First-principles data

Compound; Symmetry; Case; Method; Remark; Result
YAG (yttrium aluminium garnet); Ia-3d; Ti-for-Y substitution; r2SCAN; -; "distance from the Ti atom to its nearest neighbour, O (charge -1) 2.30 Å; displacement of the Ti atom from the lattice site (charge -1) 0.02 Å"
amorphous InGaZnO_x (In/Ga/Zn molar ratio 1/3/6); -; "Zn atom (neighbours O at 1.97, 1.97, 1.99 and 2.08 Å; nearest metal Zn at 3.09 Å; 4.59 Å from the defect) at an O vacancy (charge +1; the missing O was bonded to 2 Ga and 2 Zn; nearest metals Ga at 1.9 Å, Zn at 2.4 Å, Zn at 2.4 Å, Ga at 2.7 Å and Ga at 3.5 Å)"; HSE06 on r2SCAN geometries; "a learned potential made the glass; this form is never the stable one in HSE06"; "net s spin on the atom (in its PAW sphere) 0.002 electrons; net p spin on the atom (in its PAW sphere) 0.001 electrons; net d spin on the atom (in its PAW sphere) 0.001 electrons"